| compound | system | theory | remark | C_Q (e²qQ/h) of ⁶⁷Zn [MHz] |
|---|---|---|---|---|
| amorphous In-Ga-Zn-O (In:Ga:Zn = 2:1:2) | Zn atom (bonded to 4 O at 1.93 to 2.08 Å), quenched sample no. 4, free of defects | HSE06 on r2SCAN geometries | such values missed their lab check; a learned potential made the glass; the sign means little, as η is near 1 | 23.0 |